Calculated properties

r2SCAN+rVV10 gives the reaction O-Co(C5H5)* + H2O → O-Co(OH)* + CpH (co-reactant's ligand exchange; following O-H* + CoCp2 → O-Co(C5H5)* + CpH; the grafted Co is bonded to one O and two OH of the surface) on α-phase Al₂O₃(0001) surface after hydroxylation, with an areal density of bridging OH of 15.3 nm⁻² (1.37 nm² slab cell) (remark: this method missed its lab check on barriers; a higher saddle may lie on the way; the reference surface isn't in its lowest form; the reference surface relaxed to a lower form; the surface rearranged as it relaxed) an energy barrier measured from the adsorbed state of 1.19 eV, a ΔETS with reactants at infinite separation as reference of 0.49 eV, a reverse barrier from the adsorbed products of 0.26 eV and an overall activation energy, largest rise from any state to a later one, with desorption included of 1.62 eV.

r2SCAN+rVV10 predicts that the etch step (*O)2SiF2 + HF(g) + NH3(g) → (*O)SiF3 + *OH + NH3(g) (HF breaking the Si-O back bond, with NH3 as the proton's relay; once the site has reacted with 1 HF) on SiO₂ (amorphous, free surface OH: 1.4 nm⁻²) (Si site with initial bond lengths Si-F 1.58, 1.58 Å and Si-O 1.59, 1.61 Å, breaking the 1.59 Å bond, 1.45 nm² cell) (remark: this method missed its lab check on barriers; a barrierless path may exist; one patch of a glass that a learned potential made; one site of one small amorphous model; other bonds change too; the saddle may be that of another motion; the surface is metastable, as it has a lower form) has a reaction barrier with an intermediate as the reference of 0.76 eV and a saddle-point energy relative to the separated-reactant asymptote of -0.97 eV.

r2SCAN+rVV10 predicts that the reaction O-H* + ZrI4 → O-ZrI3* + HI (first ligand exchange) on monoclinic HfO₂(1̄11) bearing 2.3 terminal OH and 2.3 bridging OH per nm² (hydroxylated) (periodic cell with a 1.31 nm² cross section) (remark: this method missed its lab check on barriers; other bonds change too) has an activation energy measured from the first image of the path of 1.14 eV, a saddle-point energy relative to the reactant asymptote of -1.70 eV, a backward barrier from an intermediate of 1.43 eV and an overall activation energy (maximum energy increase from any state to any later state, including desorption) of 1.36 eV.

r2SCAN+rVV10 gives the etch step COF2(g) → COF (on 1 Ge) + F (on 1 Ge) (COF2 breaking its C-F bond) on clean Ge(100)-p(2×2) surface with buckled dimers (periodic slab with a lateral area of 1.28 nm²) (remark: not checked against measurements; the path starts from an adduct; the saddle covers only a later part of the step) an activation energy Ea with respect to the adsorbed reactant state of 0.26 eV, a saddle-point energy relative to the separated-reactant asymptote of -0.31 eV and an overall activation energy (maximum energy increase from any state to any subsequent state) of 0.26 eV.